Formula & Case & Theory & Remark & Depth of the valence-band maximum below the electrode Fermi level (P toward the interface) [eV] \\
\hline
short-circuited Au(111)/Hf$_{0.5}$Zr$_{0.5}$O$_2$(001)/Au(111) capacitor with a polar Pca2_1 film & 8 cation planes thick, ordered alloy, fcc Au strained to fit the film, abrupt single-domain model, polarization counted from cubic fluorite & LDA on r²SCAN+rVV10 geometries & the same calculation in HSE06 missed its lab check; an electrode reconstructed & 1.42 \\
short-circuited Rh(111)/Hf$_{0.5}$Zr$_{0.5}$O$_2$(001)/Rh(111) capacitor with a polar Pca2_1 film & 8 cation planes thick, ordered alloy, fcc Rh strained to fit the film, abrupt single-domain model, polarization counted from cubic fluorite & LDA on r²SCAN+rVV10 geometries & the same calculation in HSE06 missed its lab check; the electrode is strained by up to 5.4% & 1.57 \\